First-principles data

[r2SCAN] Zr2Ta2GaB6 (R-3m): net magnetic moment = 0.0 μB per atom
[r2SCAN] Zr3P (Pnma): net magnetic moment = 0.0 μB per atom
[r2SCAN] Al2 O6 W1 (P4₂/mnm): net magnetic moment = 0.0 μB per atom
[r2SCAN+rVV10] η-Hf₃N₂ (R3̄m): net magnetic moment = 0.0 μB per atom
[r2SCAN] Pt5InTe2 (I4/mmm): net magnetic moment = 0.0 μB per atom
[r2SCAN] Al3 Hf1 Y1 Zr7 (Amm2): net magnetic moment = 0.0 μB per atom
[r2SCAN] Fe1 Ti2 (I4/mcm): net magnetic moment = 0.2 μB per atom
[r2SCAN+rVV10] HgCdS2 (Pna21): net magnetic moment = 0.0 μB per atom